Ca5Zn4Ge (#123), (110) facet, 10.1 Å film | LDA (remark: doubtful: it includes the strain energy of another functional's geometry) | specific surface energy: 1.0 J/m²
SrCaSi (#216), (110) facet, 12.9 Å film | PBEsol+D3(BJ) (remark: doubtful: it includes the strain energy of another functional's geometry) | specific surface energy: 0.9 J/m²